Computed values

| Formula | Theory | Remark | Result | measured |
|---|---|---|---|---|
| rhombohedral BaSiF6(10-10) with a cubic LaSe(100) overlayer | r2SCAN+rVV10 with HSE06 band edges | this method failed a lab check: a barrier's change between two metals on one substrate | n-SBH 1.96 eV; p-SBH 8.36 eV | - |
| ErSb on an InAlP2(110) substrate | r2SCAN with HSE06 band edges | this method failed a lab check: a barrier's change between two contacts on one III–V crystal; this method failed a lab check: a barrier's change between two nitrides or other such compounds on Si or Ge; 4f levels left out | n-SBH 1.09 eV; p-SBH 1.14 eV | - |
| tetragonal AlInP2(100) [zincblende (110)] with a cubic YbHg(110) overlayer | r2SCAN+rVV10 with HSE06 band edges | this method failed a lab check: a barrier's change between two metals on one substrate | n-SBH 1.00 eV; p-SBH 1.19 eV | - |
| MgAu on a BAs(001) substrate | r2SCAN with HSE06 band edges | this method failed its lab check | n-SBH 1.44 eV; p-SBH 0.32 eV | - |
| stannite-type Cu2CdSnTe4(001) with a cubic TiIr3(100) overlayer | r2SCAN+rVV10 with HSE06 band edges | this method failed a lab check: a barrier's change between two metals on one substrate | n-SBH 0.42 eV; p-SBH 0.09 eV | - |
| Fe(110)/β-silicon nitride-structured Si3N4(10−10) stack | r2SCAN+rVV10 with HSE06 band edges | - | n-SBH 3.36 eV | - |
| CuGa2 on a β-Ga2O3(001) substrate | r2SCAN with HSE06 band edges | this method failed its lab check | n-SBH 1.32 eV; p-SBH 2.87 eV | - |
| cubic GaP(110) with a TiSi2(021) [Cmcm] overlayer | r2SCAN+rVV10 with HSE06 band edges | this method failed a lab check: a barrier's change between two metals on one substrate | n-SBH 1.08 eV; p-SBH 1.13 eV | - |
| AgZn on an O-terminated diamond(100) substrate | r2SCAN with HSE06 band edges | this method failed its lab check | n-SBH 4.04 eV; p-SBH 1.25 eV | - |
| ScCu on a H-terminated diamond(110) substrate | r2SCAN with HSE06 band edges | this method failed its lab check | n-SBH 4.54 eV; p-SBH 0.76 eV | - |
| Al(111)/β-silicon nitride-structured Si3N4(10−10) stack | r2SCAN+rVV10 with HSE06 band edges | - | n-SBH 2.60 eV | - |
| Nb on a Ga2AsP(110) substrate | r2SCAN with HSE06 band edges | this method failed a lab check: a barrier's change between two contacts on one III–V crystal; this method failed a lab check: a barrier's change between two nitrides or other such compounds on Si or Ge | n-SBH 0.95 eV; p-SBH 0.86 eV | - |
| P4/mmm MnGa(001) on F-43m AlAs(110) | r2SCAN+rVV10 with HSE06 band edges | this method failed a lab check: a barrier's change between two metals on one substrate | n-SBH 0.69 eV; p-SBH 1.29 eV | - |
| RhAs on an AlGaN2(10-10) substrate | r2SCAN with HSE06 band edges | this method failed its lab check | n-SBH 2.12 eV; p-SBH 2.06 eV | - |
| Er on a 4H-SiC(0001) substrate | r2SCAN with HSE06 band edges | this method failed its lab check; 4f levels left out | n-SBH 0.96 eV; p-SBH 2.18 eV | Er on SiC (6H): Schottky barrier for electrons = 1.2 eV (single crystal, (0001) face, 298 K, n-type, Si-face, XPS) |
| rhombohedral CaPdF6(01-12) with a tetragonal CuAl2(110) overlayer | r2SCAN+rVV10 with HSE06 band edges | this method failed a lab check: a barrier's change between two metals on one substrate | n-SBH 1.94 eV; p-SBH 2.50 eV | - |